{"compound": "Ag7Al3", "space_group": "Pm", "system": "Au_Ag defect (site 3 of 7), 1 of 28 replaced", "method": "DFT (PBEsol)", "remark": "doubtful", "DOS within ~0.4 eV of EF [states/eV per atom]": 0.243}
{"compound": "Hf5SnSb2", "space_group": "C2/c", "system": "In_Sn defect, 1 of 4 replaced", "method": "DFT-LDA", "remark": "doubtful: it includes the strain energy of another functional's geometry", "ΔE_sub [eV]": 0.2}
{"compound": "(110) CoNiSi surface", "space_group": "Pnma", "system": "7.3 Å thick layer", "method": "HSE03", "DOS within ~0.2 eV of EF [states/eV per atom]": 0.223, "degree of spin polarisation around EF [%]": 35.68, "largest local spin magnetic moment μ_spin [μ_B]": 1.778}
{"compound": "AuSb4Te7", "space_group": "P-3m1", "system": "Pb substituting for Sb (site 2 of 2), 1 in 12", "method": "PET-MAD-S 1.6 (machine-learned potential)", "remark": "doubtful: it includes the strain energy of another functional's geometry", "ΔE_sub [eV]": -0.6}
{"compound": "(111) Ir3Rh surface", "space_group": "Pm-3m", "system": "4.4 Å thick layer", "method": "HSE06 hybrid DFT", "calculated band-gap energy [eV]": 0.0}
{"compound": "TaTi3Cu3", "space_group": "P6mm", "method": "r2SCAN+SOC", "ΔHf [eV per atom]": 0.0}
{"compound": "VIrAl2", "space_group": "Fm-3m", "system": "Pt_Ir defect, 1 of 8 replaced", "method": "r2SCAN meta-GGA", "lattice parameter along the a axis [Å]": 6.075, "average distance from the dopant site to its 8 nearest neighbors [Å]": 2.665, "relative change in mean atomic volume [%]": 0.208}
{"compound": "(11-20) FrCrSe2 surface", "space_group": "R-3m", "system": "7.7 Å thick layer", "method": "LAK", "magnetization M [μB per atom]": 0.8}
{"compound": "(10-10) MgPb2S3 surface", "space_group": "P-3m1", "system": "13.8 Å thick layer", "method": "HISS", "IP [eV]": 5.3}
{"compound": "NbWMo14", "space_group": "P4/mmm", "system": "Vac_Mo[0] defect (site 4 of 5), pure-element reservoirs, 32-atom supercell", "method": "DFT (PBEsol)", "formation energy [eV]": 3.4}
{"compound": "KTaO3", "space_group": "Pm-3m", "system": "As substituting for Ta, 25% As", "method": "DFT (PBEsol)", "lowest photon energy hν with α ≥ 10 μm⁻¹ [eV]": 3.373, "reflectance R at λ = 589 nm [%]": 18.48, "index of refraction n for 589 nm light": 2.508, "k (589 nm)": 0.001, "index of refraction n for 193 nm light": 1.167}
{"compound": "(110) Sr2RuH6 surface", "space_group": "Fm-3m", "system": "8.0 Å thick layer", "method": "HISS", "calculated minimum direct band gap [eV]": 3.333}
{"compound": "(100) In3Al2N2P3 surface", "space_group": "Imm2", "system": "3.8 Å thick layer", "method": "DFT (PBEsol)", "calculated minimum direct band gap [eV]": 0.867}
{"compound": "Ti4Pt4Ge3Si", "space_group": "Cm", "system": "neutral Pt-on-Ge antisite (site 1 of 3), 36-atom cell, from the pure elements", "method": "r2SCAN meta-GGA", "formation energy [eV]": 2.4}
{"compound": "(0001) Pd3AuSb8 surface", "space_group": "R-3", "system": "7.5 Å thick layer", "method": "r2SCAN meta-GGA", "mean nearest-neighbor separation [Å]": 2.735, "slab thickness between the outermost nuclei [Å]": 6.794, "separation of the closest pair of atoms [Å]": 2.646}
{"compound": "Mg3Ag12Al", "space_group": "P4/mmm", "system": "Al_Mg[0] defect (site 2 of 2), pure-element reservoirs, 32-atom supercell", "method": "rMS-RPBEl", "remark": "doubtful: it includes the strain energy of another functional's geometry", "formation energy [eV]": 0.3}
{"compound": "W2B", "space_group": "I4/mcm", "system": "N substituting for B, 1 in 8", "method": "TM", "remark": "doubtful: it includes the strain energy of another functional's geometry", "ΔE_sub [eV]": 3.0}
{"compound": "CrPdP", "system": "(10-10) slab, ca. 11 Å thick, outermost chromium exchanged for tungsten", "method": "DFT (PBEsol)", "DOS within ~0.2 eV of EF [states/eV per atom]": 0.599, "degree of spin polarisation around EF [%]": 20.74, "largest local spin magnetic moment μ_spin [μ_B]": 2.853}
{"compound": "Al4PAsSb2", "space_group": "Cm", "method": "MACE-MPA-0 (machine-learned potential)", "compression modulus [GPa]": 66}
{"compound": "Sb2AsS2", "space_group": "C2/m", "system": "Pd substituting for S (3-fold site), 1 in 12", "method": "rVV10", "ΔE_sub [eV]": 1.0}
{"compound": "(010) MgHgSe2 surface", "space_group": "Cm", "system": "4.3 Å thick layer", "method": "HSE06 hybrid DFT", "E_vac − E_CBM [eV]": 3.6}
{"compound": "FePt4Ni3", "space_group": "I4/mmm", "system": "Pt_Fe[0] defect, pure-element reservoirs, 32-atom supercell", "method": "r2SCAN+rVV10", "remark": "doubtful: it includes the strain energy of another functional's geometry", "formation energy [eV]": 1.0}
{"compound": "HfZrTa2W4C8", "space_group": "P-1", "method": "r2SCAN meta-GGA", "DOS within ~0.4 eV of EF [states/eV per atom]": 0.231, "HfTaW2C4–ZrTaW2C4 mixing energy (C2/m endmembers as reference) [meV per atom]": 0.422}
{"compound": "MgHgPbGeAs4", "space_group": "C2", "method": "r2SCAN meta-GGA", "MgHgPb2As4–MgHgGe2As4 mixing energy (I-4 endmembers as reference) [meV per atom]": 5.359}